crystal  case  theory  remark  thermodynamic energy threshold E_thr at 0 K [eV]
gas-phase dissociative electron attachment e⁻ + C2F5CH=CH2 → CH2CHCF2 + CF3⁻  parent molecule: 3,3,4,4,4-pentafluoro-1-butene  B2GP-PLYP-D3(BJ)//ωB97X-D3(BJ)  not checked against measurements  1.85
the gas-phase dissociative electron attachment e⁻ + SiCl3(dmae) → SiCl2(dmae) + Cl⁻  dmae: 2-dimethylaminoethoxo  B2GP-PLYP-D3(BJ)//ωB97X-D3(BJ)  not checked against measurements  0.97
dissociative ionization of gaseous CFClBr into CFCl + Br⁺ + 2 e⁻ by electron impact  -  r2SCAN-D4//ωB97X-D3(BJ)  not checked against measurements  13.99
the gas-phase dissociative ionization e⁻ + BHMeCl → BHCl + CH3⁺ + 2 e⁻  -  r2SCAN-D4//ωB97X-D3(BJ)  not checked against measurements  14.33
reaction WH₅(g) + e⁻ → WH₄⁻(g) + H(g)  -  ωB97M-V//ωB97X-D3(BJ)  not checked against measurements  1.32
the gas-phase dissociative ionization e⁻ + AlH(NH3) → AlH + NH3⁺ + 2 e⁻  -  CCSD(T)//ωB97X-D3(BJ)  not checked against measurements  10.65
OH⁻ formation from PO₂(OH) by gas-phase DEA with loss of neutral PO₂  -  B2GP-PLYP-D3(BJ)//ωB97X-D3(BJ)  not checked against measurements  2.70
the gas-phase dissociative electron attachment e⁻ + SiMe2Cl → SiMeCl⁻ + CH3  -  CCSD(T)//ωB97X-D3(BJ)  not checked against measurements  1.53
gas-phase dissociative ionization e⁻ + SiH2(OEt) → SiH(OEt) + H⁺ + 2 e⁻  -  B2GP-PLYP-D3(BJ)//ωB97X-D3(BJ)  not checked against measurements  15.89
gas-phase electron–RuI₂(CO) collision process yielding the RuI(CO)⁺ fragment ion, a neutral I atom and 2 free electrons  -  ωB97M-V//ωB97X-D3(BJ)  not checked against measurements; includes a large, rough spin-orbit shift  10.38
the gas-phase dissociative electron attachment e⁻ + [AlH3]2 → AlH3⁻ + AlH3  -  B2GP-PLYP-D3(BJ)//ωB97X-D3(BJ)  not checked against measurements  1.17
the gas-phase dissociative ionization e⁻ + InClBr → InBr⁺ + Cl + 2 e⁻  -  ωB97M-V//ωB97X-D3(BJ)  not checked against measurements  11.15
gas-phase dissociative electron attachment e⁻ + MeCH=NH → CH3CNH + H⁻  parent molecule: ethanimine  r2SCAN-D4//ωB97X-D3(BJ)  not checked against measurements  3.16
the gas-phase dissociative electron attachment e⁻ + PI → P⁻ + I  -  PBE0-D3(BJ)//ωB97X-D3(BJ)  not checked against measurements  1.57
Cl⁻ formation via the gas-phase ion-pair process CoCl + e → Cl⁻ + Co⁺ + e  -  CCSD(T)//ωB97X-D3(BJ)  not checked against measurements; spin-contaminated  7.82
gas-phase dissociative ionization e⁻ + AlMe2(StBu) → AlMe(StBu) + CH3⁺ + 2 e⁻  -  r2SCAN-D4//ωB97X-D3(BJ)  not checked against measurements  13.33